Computed values

crystal  functional  remark  result
one Br atom on free-standing monolayer h-BN with a four-atom hole (one N and its three neighbours) whose 6 rim atoms are replaced by O  r2SCAN+rVV10  not checked against measurements; roughly relaxed, and needn't be a minimum or a saddle  energy relative to the free atom (held at the neck of the widest channel) 1.58 eV
Sb adatom on freestanding 1T-PtSe2 (monolayer) with an isolated Pt vacancy  RPBE on r2SCAN+rVV10 geometries  the same calculation in r2SCAN+rVV10 missed its lab check; the highest hop lies on one face, not in the crossing  penetration transition-state energy vs. free atom -0.57 eV; transition-state energy of through-layer migration, adatom on the pristine layer as reference -0.15 eV
single H atom on a pristine freestanding h-BN monolayer  r2SCAN+rVV10  not checked against measurements; roughly relaxed, and needn't be a minimum or a saddle  energy relative to the free atom (held at the neck of the widest channel) 4.35 eV
single W atom on freestanding graphene with a H-terminated four-atom hole (one C and its three neighbours), one H on each of 6 rim atoms  r2SCAN+rVV10  this method missed its lab check  penetration transition-state energy vs. free atom -1.71 eV; formation energy of the pass-through transition state, referenced to bulk W 6.65 eV; transition-state energy of through-layer migration, adatom on the pristine layer as reference -1.11 eV